Computed values

NaRhSi$_2$O$_6$ (space group C2/c) by r2SCAN shifted to the HSE06 gap -> direct-transition absorption onset at α = 1 × 10⁴ cm⁻¹ 3.87 eV, computed absorption edge offset above E$_g$ 0.06 eV, direct-transition absorption onset at α = 10 × 10⁴ cm⁻¹ 4.39 eV, α$_{direct}$ at λ = 589 nm 0.00 per μm, ideal solar cell efficiency for a 0.5 μm thick absorber with direct absorption only 0.1 %
ordered Ti$_2$In$_{0.5}$Ga$_{0.5}$N (space group P$\bar{6}$m2) by r²SCAN -> average partial charge on titanium by Bader partitioning 1.43 e, average partial charge on indium by Bader partitioning -0.86 e, average partial charge on gallium by Bader partitioning -1.02 e, average partial charge on nitrogen by Bader partitioning -1.93 e
Ba$_3$Ag$_4$Al$_4$ (space group I$\bar{4}$3m) by r²SCAN -> absorptive part of the interband relative permittivity at 0.5 eV 38, absorptive part of the interband relative permittivity at 0.75 eV 40, absorptive part of the interband relative permittivity at 1 eV 39, absorptive part of the interband relative permittivity at 1.25 eV 25, absorptive part of the interband relative permittivity at 1.5 eV 22, absorptive part of the interband relative permittivity at 2 eV 18
TiNiAuAl (space group F$\bar{4}$3m) by r²SCAN -> Ti 3d electron count per atom (filled states) 2.9, centroid of the occupied Ti 3d PDOS (E$_F$ = 0) -2.33 eV, Ni 3d electron count per atom (filled states) 8.9, centroid of the occupied Ni 3d PDOS (E$_F$ = 0) -1.85 eV, Au 5d electron count per atom (filled states) 9.5, centroid of the occupied Au 5d PDOS (E$_F$ = 0) -6.07 eV
CaMoO3 (space group P-1) by r2SCAN+U -> maximum sphere-projected spin moment 1.58 μB
ScPd$_7$As$_2$ (space group I4/mmm) by r²SCAN -> Sc 3d electron count per atom (filled states) 1.6, centroid of the occupied Sc 3d PDOS (E$_F$ = 0) -2.88 eV, Pd 4d electron count per atom (filled states) 9.2, centroid of the occupied Pd 4d PDOS (E$_F$ = 0) -3.35 eV, As 4s electron count per atom (filled states) 1.6, centroid of the occupied As 4s PDOS (E$_F$ = 0) -12.27 eV
CuMg(SeO$_3$)$_2$ (space group C2/m) by r2SCAN+U -> unsigned quadrupole coupling constant (QCC) of Mg 7.13 MHz, highest Mg NQR frequency 1.99 MHz, principal EFG component V$_{zz}$ at the Se site -34.5 ×10²¹ V/m², electric field gradient asymmetry η at the selenium nucleus 0.19
Rb$_2$Na$_2$IrO$_4$ (space group P2$_1$/c) by r²SCAN -> 11 component of the elastic stiffness tensor in Voigt notation 71.0 GPa, 12 component of the elastic stiffness tensor in Voigt notation 35.7 GPa, 13 component of the elastic stiffness tensor in Voigt notation 42.8 GPa, 22 component of the elastic stiffness tensor in Voigt notation 61.7 GPa, 23 component of the elastic stiffness tensor in Voigt notation 39.9 GPa, 33 component of the elastic stiffness tensor in Voigt notation 66.7 GPa